DFT results

At the vdW-DF-cx level, tetragonal Pt1 Ru1 in P4/mmm (remark: without LO-TO splitting) shows a highest Γ-point phonon frequency of 212 1/cm. At the HSE06+D3(BJ) level, rhombohedral tin ditelluride in R-3m shows a near-Fermi-level density of states (DOS, window half-width ≈ 0.2 eV) of 0.285 states/eV per atom. At the SCAN level, WAgGa2 in P4/mmm shows a ΔEf of 0.24 eV per atom. According to r2SCAN, hexagonal ordered Rb0.5Cs0.5ScS2 in P-6m2 has a static dielectric constant ε0 of 13.4. According to PET-OMat-S (machine-learned potential), Ga3AlSeS5 in Cm has an elastic-constant Debye temperature TD of 284.1 K. According to HISS+SOC, monoclinic Ca4 Cd1 Sr1 Te6 in C2/m (remark: without LO-TO splitting) has a highest Γ-point phonon frequency of 206 1/cm. At the HSE06 level, monoclinic Ag2 K2 S4 Th1 in C2/m (under uniaxial strain of -1.6% in the [100] direction) shows a longest Ag bond length in the first coordination shell of 2.899 Å and an average lateral strain of 0.354 %. At the PBEsol level, cubic gold(I) sulfide in Pn-3m (at 4 GPa) shows a computed E_gap of 1.74 eV. According to r2SCAN, monoclinic ordered AuGaSe0.5S1.5 in Cm has a static dielectric constant ε0 of 9.0. At the r2SCAN level, tetragonal Cd2 Ga1 Li1 Te4 in I-42m (at 3 GPa) shows an atomic volume of 30.3 Å³/atom. At the PBEsol level, cubic Mo7 Nb1 in Im-3m shows a computed E_gap of 0.00 eV. According to PBEsol, Ta2MoW3 in Cmmm has a near-Fermi-level density of states (DOS, window half-width ≈ 0.2 eV) of 0.493 states/eV per atom, a VRH shear modulus G of 110.2 GPa, a VRH-averaged elastic modulus E of 291.9 GPa, a polarization-averaged intraband plasma energy of 7.064 eV, a (ρλ)_avg over directions of 8.528 10⁻¹⁶ Ω m² and a ν (Hill average) of 0.324. At the HSE06 level, tetragonal Cu1 Ga3 P2 Se2 in P-4m2 shows a ΔEf of -0.57 eV per atom. According to PBEsol, TaRh2Ru in P4/mmm has a stiffness matrix element C13 of 215.8 GPa, a stiffness matrix element C33 of 463.9 GPa, a stiffness matrix element C44 of 211.8 GPa, a polarization-averaged intraband plasma energy of 6.161 eV, a ħω_p,ab of 5.886 eV and an intraband plasma frequency ωp (E ∥ c) of 6.678 eV. At the PBEsol level, monoclinic F8 Sr1 Y2 in C2/m (under uniaxial strain of -1.5% in the [001] direction) shows an atomic volume of 12.9 Å³/atom. At the HSE06 level, monoclinic Ca1 Ga3 Ge1 in Cm shows a near-Fermi-level density of states (DOS, window half-width ≈ 0.2 eV) of 0.226 states/eV per atom.